First-principles data

underdense amorphous InGaZnO4 of density 4.75 g/cm³, O atom (bonded to 2 In and 1 Ga; 2.99 Å from the defect) at interstitial H (charge -1; as a hydroxyl; nearest metals Ga at 2.3 Å, In at 2.6 Å, Zn at 3.0 Å, Ga at 3.1 Å and In at 3.1 Å) | LAK on r²SCAN geometries (remark: such values missed their lab check; a learned potential made the glass; metals trap two of the electrons, and in HSE06 such forms are almost never as stable as charge +1) | quadrupole coupling C_Q of ¹⁷O 4.75 MHz